Simulation summary

Ta(CH3)3Cl2···CH3C(O)OH reactant complex on the gas-phase protonolysis pathway to Ta(CH3C(O)O)(CH3)3Cl + HCl, S = 0 by r2SCAN-D4//ωB97X-D3(BJ) (remark: not checked against measurements) → enthalpy relative to the separated reactants at 298 K -42.0 kJ mol⁻¹
Ag (Fm-3m), free-standing 0.71 nm thick (111) film, 3 atomic planes, ordered array of 6.9 F adatoms per nm² on the upper surface by r2SCAN (remark: not checked against measurements) → [E(slab + n F) − E(slab) − (n/2) E(F2)]/n without ZPE -2.68 eV
amorphous In-Ga-Zn oxide (In:Ga:Zn = 1:3:2), O atom (bonded to 2 Ga and 1 Zn at 1.82 to 1.97 Å), defect-free, quenched sample 6 by HSE06 on r2SCAN geometries (remark: such values missed their lab check; a learned potential made the glass) → ¹⁷O QCC (C_Q) 5.86 MHz
the aqueous reaction H2O2 + GeF2(OH)(SiH3) → H2O + GeF2(OH)(OSiH3), undissociated molecules at 1 mol/L in pure water, no explicit solvent by r2SCAN-D4/SMD//B3LYP-D4 (remark: checked against only a few measurements) → G(products) − G(reactants) at 25 °C -409.7 kJ mol⁻¹
W(110), with half a layer of O in threefold hollows (2×1), surface W atom (bonded to H, O and 10 W; 1.2 Å below the adsorbate-free surface's top heavy atom) beside reacted EtSH (split into C2H5S (on W) and H (on W)), coverage 0.88 per nm² by RPBE ΔSCF on r2SCAN+rVV10 geometries (remark: its lab check passed, but had no case like this; other products may be lower) → W 4f7/2 core-level binding energy relative to EF (calibrated against one experimental peak) 31.53 eV, W 4f7/2 binding energy shift relative to the substrate peak 0.14 eV
bare Cu(111) surface, Si atom (in SiH2; bonded to 2 H, and to 3 Cu of the surface) of the adsorbed product of the step SiH2Cl* → SiH2* + Cl* (earlier: SiH2Cl2 dissociates at its bond to Cl), areal coverage of 1.14 per square nanometer by r2SCAN on r2SCAN+rVV10 geometries (remark: the product may have lower forms) → ground-state partial charge on Si from Bader analysis 1.35 e, final-state partial charge on Si from Bader analysis, including the charge of the core hole 0.32 e, Bader electron gain ΔN of the adsorbate in response to core ionization (overestimates the transferred charge) 1.38
AlN(0001), with OH on three in four of the top Al atoms and H2O on the rest, after adsorbing 2.0 HF per nm², removal of one surface atom as NH3(g), 1.00 nm² cell by HSE06//r2SCAN+rVV10 (remark: not checked against measurements; a rebuilt layer, which a real surface needn't reach; an upper bound; the polar slab has an unscreened field; the starting surface has a lower form) → E_removal (easiest site found, any ligands from the surface) 0.26 eV
monoclinic ZrO2 (P21/c), nearest-neighbor Al_Zr–Cl_O pair, charge +1, spin 1/2, on the O site with 3 Zr at a mean 2.09 Å, about C1 symmetry, nucleus: O with 1 Al at 1.97 Å and 3 Zr at 2.18 to 2.60 Å, 2.65 Å from the atom with the most spin by r2SCAN on HSE06 geometries (remark: this charge is never the stable one; in a test radical the isotropic part was over 25% off the all-electron value) → a_iso(¹⁷O) -12.0 MHz, uniaxial hyperfine constant b of the oxygen-17 nucleus (A∥ = a + 2b) -10.2 MHz
TiN/Al0.67Sc0.33N/TiN stack in short circuit ((0001)-oriented wurtzite film, Ti-terminated (111) electrodes), 8 cation planes thick, ordered alloy with zigzag chains of the rarer cation, rock-salt TiN strained to fit the film, single domain, with Si in place of all the outermost cations at its top interface, polarized toward the top interface, at the interface that the polarization points toward by r2SCAN+rVV10 (remark: not checked against measurements; the electrode is strained by up to 5.6%; the film reconstructed here) → surface density of contacts between the film's N and the electrode's Ti 3.6 per nm², d_min(N_film–Ti_electrode) 2.47 Å, mean interfacial bond length between film N and electrode Ti 2.47 Å, surface density of contacts between the film's Si and the electrode's Ti 32.6 per nm², d_min(Si_film–Ti_electrode) 2.53 Å, mean interfacial bond length between film Si and electrode Ti 2.67 Å
amorphous-phase Hf2Si2O5N2, reaction Hf-O + H2 → Hf-H + H-O of one molecule with one Hf-O bond, single typical site: bond length 2.33 Å, Hf under attack with 5 O and 2 N neighbors, departing O with 1 Si and 2 Hf neighbors at 87° and 108° to the bond by r2SCAN+rVV10 (remark: barely checked against measurements; a learned potential made the glass; probably about 0.2 eV too low, to judge by coupled cluster on molecules; the search is unsure in glasses with a metal; includes the molecule's move from another atom, where it may react more easily; the attacked bond doesn't fully break) → activation energy Ea from the lowest-energy pre-reaction state at the bond 1.37 eV
Ti in place of Sc at the Al3Sc(111)/SiC(111) (3C polytype, Si-terminated) coincidence interface, interfacial solute density of one atom per 1.16 nm², 4:13 surface cells in coincidence at 13.9°, SiC side strained by 4.1% and 4.1% by r2SCAN (remark: this method missed its lab check; an idealized interface, with no sites tried inside the SiC; the conductor would break within itself first; includes a transfer of charge that parted faces wouldn't have) → Rice-Wang embrittlement energy per solute atom, signed negative for embrittlers and positive for cohesion enhancers, solute ending up on the SiC fracture surface 2.72 eV, solute effect on work of separation, ΔW_sep per unit area, solute on the SiC cleavage surface 0.38 J m-2
B- and P-doped silica glass with B:P:Si = 3:2:14 (simulated as Si28B6P4O75), reaction Si-O + CH3OH → Si-OCH3 + H-O of one molecule with one Si-O bond, lowest obtained in a survey of bonds of the same type by r2SCAN+rVV10 (remark: this method missed its lab check on reaction energies; the glass is a bond-switching model) → ΔrE relative to the infinitely separated molecule and glass, negative if exoergic -0.74 eV